HSE06 (relaxed in HSE06) predicts that a-In-Ga-O (In:Ga = 3:1) containing an H_i defect (remark: a learned potential made the glass; not checked against measurements; the RPA puts such levels lower in energy; some of its traps are shallow in r2SCAN, and may ionise in a larger cell) has a σ of ε(+1/-1) over sites of 0.22 eV, a std. dev. of ε(+1/-1) across sites, each charge state taken after any hop to lower energy of 0.19 eV and an RMS deviation of the transition level E(+1/-1) from its site average (only the hydride considered at q = -1) of 0.20 eV. HISS predicts that one H atom captured in an O vacancy in a-InGaZnO_x (In:Ga:Zn = 3:1:1) (remark: a learned potential made the glass; not checked against measurements; leaves out sites that trap nothing; some of its traps are shallow in r2SCAN, and may ionise in a larger cell) has a σ of ε(+1/-1) over sites of 0.38 eV and a std. dev. of ε(+1/-1) across sites, each charge state taken after any hop to lower energy of 0.34 eV. HISS predicts that an O vacancy holding one H in amorphous In-Ga oxide (In:Ga = 1:5) (remark: a learned potential made the glass; not checked against measurements; some of its traps are shallow in r2SCAN, and may ionise in a larger cell) has a σ of ε(+1/-1) over sites of 0.31 eV and a std. dev. of ε(+1/-1) across sites, each charge state taken after any hop to lower energy of 0.33 eV. DFT-r2SCAN gives fluorine incorporated in place of oxygen in an amorphous oxide of In, Ga and Zn in the atomic ratio 1:4:1 (remark: a learned potential made the glass; not checked against measurements; some of its traps are shallow in r2SCAN, and may ionise in a larger cell) a σ of ε(+1/-1) over sites of 0.23 eV. DFT-HSE06 predicts that O interstitial in amorphous Ga$_{2}$O$_{3}$ (remark: a learned potential made the glass; not checked against measurements, and a related check on crystals missed) has a σ of ε(0/-2) over sites of 0.20 eV and an RMS deviation of E(0/-2) − E$_{V}$ from its site average of 0.24 eV. HSE06 (relaxed in HSE06) gives an O vacancy holding two H in amorphous In-Ga-Zn oxide (In:Ga:Zn = 1:2:1) (remark: a learned potential made the glass; not checked against measurements; the RPA puts such levels lower in energy) a σ of ε(+2/0) over sites of 0.18 eV and a std. dev. of ε(+2/0) across sites, each charge state taken after any hop to lower energy of 0.22 eV. DFT-r2SCAN predicts that a-In-Ga-O (In:Ga = 1:2) containing an H_i defect (remark: a learned potential made the glass; not checked against measurements; the RPA puts such levels lower in energy) has an RMS deviation of the transition level E(+1/-1) from its site average (only the hydride considered at q = -1) of 0.19 eV. HSE06 (relaxed in HSE06) gives Cl_O in amorphous In-Zn oxide (In:Zn = 2:1) (remark: a learned potential made the glass; not checked against measurements; some sites trap no further electrons; some of its traps are shallow in r2SCAN, and may ionise in a larger cell) a σ of ε(+1/-1) over sites of 0.43 eV. DFT-r2SCAN predicts that an O vacancy holding two H in amorphous In-Ga-Zn oxide (In:Ga:Zn = 1:1:2) (remark: a learned potential made the glass; not checked against measurements; the RPA puts such levels lower in energy) has a σ of ε(+2/0) over sites of 0.19 eV and a std. dev. of ε(+2/0) across sites, each charge state taken after any hop to lower energy of 0.23 eV. DFT-HSE06 gives F on O's site in amorphous InGaZnO4 (cooled at 270 K/ps) (remark: a learned potential made the glass; not checked against measurements; some of its traps are shallow in r2SCAN, and may ionise in a larger cell) a σ of ε(+1/-1) over sites of 0.26 eV. DD-PBE0 predicts that interstitial H in amorphous In-Ga-Zn oxide (In:Ga:Zn = 3:2:1) (remark: a learned potential made the glass; not checked against measurements; some of its traps are shallow in r2SCAN, and may ionise in a larger cell) has a σ of ε(+1/-1) over sites of 0.21 eV and a std. dev. of ε(+1/-1) across sites, each charge state taken after any hop to lower energy of 0.19 eV. DFT-r2SCAN gives an O vacancy holding one H in amorphous Ga-Zn oxide (Ga:Zn = 5:1) (remark: a learned potential made the glass; not checked against measurements; the RPA puts such levels lower in energy) a σ of ε(+1/-1) over sites of 0.27 eV and a std. dev. of ε(+1/-1) across sites, each charge state taken after any hop to lower energy of 0.23 eV.